| crystal | symmetry | case | method | remark | result |
|---|---|---|---|---|---|
| cubic SrF2 | Fm-3m | - | HSE | - | calculated E_g 9.04 eV |
| In2PSb | C2/m, monoclinic | - | optB86b-vdW | - | calculated E_g 0.00 eV |
| LaSe2 | P21/c | - | r²SCAN | - | a-axis length 8.623 Å; b-axis length 4.287 Å; c 8.562 Å; crystal density 6.230 g/cm³; average nearest-neighbor distance 2.846 Å; angle β between the conventional lattice vectors a and c 90.22 ° |
| RbIO3 | R3m, rhombohedral | - | G0W0+BSE | - | binding energy E_b of the lowest-energy direct exciton 0.594 eV; lowest optically allowed excitonic transition energy 4.060 eV; refractive index n at 589 nm with electron-hole interaction 1.933 |
| MoRu2Ni | P-6m2 | at 3 GPa | HSE | - | density of states N(E) averaged over approximately E_F ± 0.2 eV 0.924 states/eV per atom; ⟨v_F⟩ 3.820 10⁵ m/s |
| IrAl2 | C2/m, monoclinic | - | PET-OMat-S (machine-learned potential) | without LO-TO splitting | highest Γ-point phonon frequency 397 cm⁻¹ |
| RhK2O2F | P-3m1, trigonal | - | PBEsol+DMFT | - | calculated E_g 1.85 eV |
| Zr4Nb4Al3Ga | Amm2 | - | r²SCAN | without LO-TO splitting | highest Γ-point phonon frequency 334 cm⁻¹ |
| HfVW2 | F-43m | - | DFT-LDA | - | formation energy from the elements 0.04 eV per atom |
| Nb2O2IBr3 | P1 | - | rVV10 | - | V/N 24.3 Å³ per atom |
| PdRuAs | P4/nmm, tetragonal | - | HISS | - | V/N 15.5 Å³ per atom |
| CuPtMg4 | I422, tetragonal | - | GGA-PBEsol | - | shear modulus (VRH average) 29.68 GPa; VRH Young's modulus 78.26 GPa; second-order elastic constant C11 95.66 GPa; second-order elastic constant C12 75.20 GPa; second-order elastic constant C13 41.52 GPa; second-order elastic constant C33 139.4 GPa |